Calculated properties

antiparallel bilayer of GaSe-type AlTe on InSe in AbbA CbbC stacking, stacking listed bottom to top, anions in uppercase, layers strained to a common in-plane lattice constant
functional: optB86b-vdW
remark: not checked against measurements
E$_{v}$ vs. top-surface vacuum level: -5.347 eV
CBM vs. vacuum (top surface): -4.335 eV